| crystal | symmetry | system | functional | result |
|---|---|---|---|---|
| In$_{2}$NP | R3m, No. 160 | - | LAK | density of states within about 0.2 eV of the Fermi level 0.075 states/eV per atom |
| Al$_{4}$S$_{2}$SeTe | P3m1, No. 156 | at 3 GPa | LAK | hole mass (harmonic mean over directions) 0.303 m_e |
| Co$_{3}$Fe$_{2}$Ni$_{3}$ | P$\bar{4}$m2, No. 115 | under biaxial strain of +1% in the (001) plane | r2SCAN meta-GGA | density of states within about 0.2 eV of the Fermi level 0.584 states/eV per atom; spin polarisation near the Fermi level -57.87 %; largest spin moment on one atom 2.955 μB |
| HfO$_{4}$V | R$\bar{3}$m, No. 166 | - | LDA+U | magnetic moment 0.17 μB/atom |
| Ag$_{3}$As (trisilver arsenide) | Pmm2, No. 25 | (001) plane strained biaxially by +2%, remaining dimensions unchanged | r2SCAN meta-GGA | density of states within about 0.2 eV of the Fermi level 0.296 states/eV per atom; mean Fermi velocity 7.480 10⁵ m/s; energy relative to the unstrained cell 8.471 meV/atom; mean in-plane stress, positive in tension 3.633 GPa |
| Hg$_{5}$STe$_{4}$ | R3m, No. 160 | - | PBEsol0 | calculated smallest direct gap 0.592 eV |
| Mg$_{3}$MnTe$_{4}$ | P$\bar{4}$m2, No. 115 | under biaxial strain of +0.75% in the (001) plane | DFT (PBE) | strain normal to the (001) plane -0.998 % |
| C14 Laves phase Fe$_{2}$Ti | - | - | DFT-LDA | magnetic moment 0.28 μB/atom |